Formula; Space group; System; Theory; Remark; Result
V5P3N; P6_3/mcm, No. 193; -; BEEF-vdW; -; DOS near E_F (about ±0.4 eV) 0.845 states/eV per atom
NiO2; -; sheet; optB88-vdW; -; CBM depth below vacuum 7.32 eV
Al3Co2Ru; P4/mmm, No. 123; -; DFT (PBEsol); -; DOS near E_F (about ±0.4 eV) 0.519 states/eV per atom
RuSr2H6(1 1 0); Fm-3m, No. 225; thickness t = 5.3 Å; HSE06 hybrid DFT; -; ionization potential (IP) 4.63 eV
Ni2RhSc3(1 1 0); P4/mmm, No. 123; thickness t = 8.9 Å; HSE06 hybrid DFT; -; work function Φ 3.74 eV
Al2ScB3N6; P31m, No. 157; -; WC; doubtful: the cell and its end members may not have kept one structure; energy relative to the composition-weighted average of AlBN2 and ScBN2 in their P3m1 forms 10.41 meV atom⁻¹
Cd3SeTe2; Cm, No. 8; Sb_Te center (site 3 of 4), substituted fraction x = 1/12; HSE06 hybrid DFT; -; "computed widest band gap in the vicinity of the Fermi level 0.995 eV; computed HOMO-LUMO gap 0.000 eV"
AgTi2ZrN; P4/mmm, No. 123; -; PET-MAD-S 1.6 (machine-learned potential); -; "single-crystal elastic constant C44 53.27 GPa; Poisson's ratio ν_H in the Hill approximation 0.328"
Co2RaF6; P-31m, No. 162; neutral Va_Co center, supercell of 27 atoms; r2SCAN meta-GGA; -; "total magnetic moment per cell 17 μ_B; maximum local spin moment 2.991 μ_B"
Ti2CAs; R-3m, No. 166; Mn_Ti center, substituted fraction x = 1/14; HSE06 hybrid DFT; -; DOS near E_F (about ±0.4 eV) 0.416 states/eV per atom
CoSn2; I4/mcm; Pd substituting for Co, 1 in 8; DFT (PBEsol); -; substitution energy E_sub -0.69 eV
SnSr2; -; (001) film, with a thickness of about 10 Å; HSE06 hybrid DFT; -; computed direct band gap 0.457 eV